Simulation summary

| compound | case | method | remark | calculated Eg(doped) − Eg(undoped), taken between host-like band edges [eV] |
|---|---|---|---|---|
| P63mc AlN containing 1.3×10²¹ cm⁻³ of B_Al substitutional defects (2.78% of Al sites) | neutral dopants in a periodic supercell, undoped r2SCAN lattice parameters, without SOC | r2SCAN | the same calculation in HSE06 missed its lab check | -0.129 |